- rutile TiO2 (P42/mnm), Cu on Ti's site, charge 0, spin 3/2, about C1 symmetry, nucleus: Ti with 6 O at 1.81 to 2.14 Å, 3.06 Å from the atom with the most spin: HSE06 hybrid DFT (remark: hardly checked against measurements for such a metal; a lower, rearranged state exists) principal value of A(⁴⁷Ti) with the smallest magnitude 1.06 MHz, ⁴⁷Ti principal hyperfine coupling constant (intermediate in magnitude) 1.32 MHz, principal titanium-47 hyperfine parameter of greatest magnitude 1.49 MHz, a_iso^core(⁴⁷Ti) -0.31 MHz
- rutile-type TiO2 with 2 La on the Ti sublattice and 2 F on the O sublattice per 8-formula-unit cell, lowest-energy config. found, stress = 0, SG P1, ideal rutile axes, a ≤ b: r²SCAN+rVV10 (remark: not checked against measurements; the rutile cell is partly reconstructed) a 5.163 Å, lattice parameter b 5.184 Å, lattice constant c 2.995 Å, Vf.u. 38.93 Å^3, maximum deviation of the cell angles from 90° 13.4 degrees
- amorphous SiO2 film surface with an areal OH density of 4.1/nm², reaction O-[C6H15Si]* + HfCp(NMe2)3 → O-Hf(C5H5)(NMe2)2* + [C6H15Si]NMe2 (HfCp(NMe2)3 = (cyclopentadienyl)tris(dimethylamido)hafnium) at a full inhibitor layer of butyl(dimethylamino)dimethylsilane (bound by SiMe2(nBu)(NMe2) + H* → SiC6H15* + C2H7N; 2.1 per nm²), less one molecule per cell,, 1.45 nm² supercell: ωB97M-V//r²SCAN+rVV10 (remark: not checked against measurements; one patch of a glass that a learned potential made; the separated products may be too high; the slab has a lower form) overall reaction energy, separated reactants to separated products -0.48 eV
- CH3CH2CHC_ads → CH3CHCHC_ads + H_ads on silicon-terminated NbSi2(10-12): optB88-vdW//rev-vdW-DF2 (remark: the same calculation in rev-vdW-DF2 missed its lab check) activation barrier relative to the adsorbed reactant 1.06 eV
- fluorosilicate glass (SiOF) with 7% F (modelled as Si36F8O68), reaction Si-O + H2 → Si-H + H-O of one molecule with one Si-O bond, at one 1.62 Å bond picked as typical, with the attacked Si bonded to 4 O, and the leaving O to 2 Si at an angle of 142° to the bond: transition-state theory on r²SCAN+rVV10 (remark: not checked against measurements; the glass is a bond-switching model; no tunnelling or back reaction) log10 prefactor (s⁻¹, incl. ZPE term, 25 °C) 8.5, base-10 logarithm of the unimolecular rate constant in s⁻¹ for reaction of the pre-reactive complex at 400 °C -11.9, log₁₀ of the pseudo-first-order rate constant per bond in s⁻¹, in equilibrium with gas at 1 bar and 400 °C -13.5, log10 prefactor (s⁻¹, incl. ZPE term, 400 °C) 8.6, base-10 logarithm of the unimolecular rate constant in s⁻¹ for reaction of the pre-reactive complex at 900 °C -3.3, log₁₀ of the pseudo-first-order rate constant per bond in s⁻¹, in equilibrium with gas at 1 bar and 900 °C -5.0
- amorphous Si3N4 surface with 4.3 NH2 nm⁻² and 4.3 NH nm⁻², reaction C3H8Cl2NSi* + H* → C3H9Cl2NSi at a full inhibitor layer of trichloro(propyl)silane (bound by Si(nPr)Cl3 + H* → SiC3H7Cl2* + HCl; 2.6 per nm²), 1.16 nm² supercell: HSE06-D3(BJ)//r²SCAN+rVV10 (remark: r2SCAN+rVV10 missed its lab check on layers' densities and losses; its edge-sharing tetrahedra may be unusually reactive; one patch of a glass that a learned potential made; other bonds change too; the slab has a lower form) reaction energy before product desorption 2.31 eV, energy of reaction to the separated products 3.37 eV, byproduct desorption energy, E_des 1.06 eV
- reaction 2 Ni(acac)2(g) + SiHCl3(g) + 15 H2(g) → Ni2Si(s) + 10 C2H4(g) + 3 HCl(g) + 8 H2O(g), acac: acetylacetonate: ωB97M(2) with measured sublimation enthalpies and rev-vdW-DF2's formation energy of the solid (remark: the same calculation in ωB97M-V missed its lab check) ΔHr at 298 K 2.41 eV
- wurtzite AlN with Zn on 2.08% of the cation sites and O on 2.08% of the anion sites, stress-free, one quasi-random Al47ZnN47O cell, uniform polarization reversal through the layered hexagonal structure: DFT-LDA (remark: not checked against measurements) ferroelectric switching barrier 194.2 meV per formula unit, energy of the switched state referenced to the as-built state, dopants staying on the same sites 0.0 meV per formula unit
- hexagonal La2O3 (P-3m1), oxygen self-interstitial, charge -1, spin 1/2, about C2h symmetry, nucleus: La with 7 O at 2.27 to 2.80 Å, 4.89 Å from the atom with the most spin, mean of 4 alike: HSE06 hybrid DFT (remark: this charge is never the stable one; the isotropic part lacks core polarization) eigenvalue of the ¹³⁹La hyperfine interaction tensor with the smallest absolute value 1.80 MHz, lanthanum-139 principal hyperfine constant A2 (second largest in magnitude) 1.83 MHz, largest-magnitude principal value of the ¹³⁹La hyperfine tensor 3.58 MHz
- diamond cubic Si (Fd-3m), C on Si's site next to Te on Si's site, charge +1, C3v symmetry: r2SCAN meta-GGA C–Si separation averaged over 3 neighbours of the defect's carbon atom (64-site supercell, single-k-point sampling) 1.926 Å, total spin magnetic moment 1 μB
- In4AsP3 (P-43m), interstitial Cl, an ordered alloy, in the growth that favours it most, with chemical potentials relative to the elements of -1.71 eV for Cl: r²SCAN+rVV10 with HSE06 band edges (remark: a lower state may be missing; not checked against measurements) formation energy (charge +1, Fermi level at VBM) 1.88 eV, formation energy (charge -1, Fermi level at VBM) 3.61 eV, ΔHf (EF = E_VBM + Eg/2) 2.45 eV
- monoclinic HfO2 (P21/c), Zr on Hf's site next to interstitial O, charge -2, atom: Zr with 8 O at 2.08 to 2.52 Å, part of the defect: r²SCAN ΔSCF (remark: such values missed their lab check, which had only other elements) initial-state component of the Zr 3d XPS chemical shift, referenced to zirconium substituting for hafnium in the 0 charge state -0.36 eV